FeCo11 [P-3m1]
functional: r²SCAN
maximum local moment m$_{max}$: 2.94 μB
saturation magnetisation μ_0M_s: 2.03 T
Fermi-level spin polarization magnitude: 57 %
FM stabilisation energy against the most favourable competing order: 125 meV per magnetic atom

BaAgTeF [P4/mmm, No. 123]
functional: r²SCAN+rVV10
formation enthalpy: -2.17 eV per atom

MgIr$_2$Si [Fm-3m, No. 225]
functional: BEEF-vdW
formation enthalpy: -0.51 eV per atom

La10O10TeSe4 [P-3m1]
functional: r²SCAN
shear elastic modulus: 49 GPa
Young's modulus (Y): 126 GPa

Zn$_3$Se$_2$S [P3m1, No. 156], Li$_\text{Zn}$ defect
functional: a hydrogen-like model (on r²SCAN+rVV10's band mass)
remark: a hydrogen-like estimate
dopant acceptor level above the VBM: 0.10 eV
distance of the deepest charge transition level from the closer band edge: 0.10 eV

Pd$_6$InSnB [F-43m, No. 216]
functional: r²SCAN
shear elastic modulus: 31 GPa
Young's modulus (Y): 86 GPa

Be$_{18}$ScHf$_{17}$NbTe$_{18}$ [Pmm2, No. 25]
functional: r²SCAN
maximum local moment m$_{max}$: 1.41 μB
saturation magnetisation μ_0M_s: 0.00 T
Fermi-level spin polarization magnitude: 0.00 %
FM stabilisation energy against the most favourable competing order: -33 meV per magnetic atom

ordered Cu$_2$Te$_{2.5}$Se$_{0.5}$(201) slab [Pmmn, No. 59]
functional: r²SCAN
specific surface energy: 0.27 J m⁻²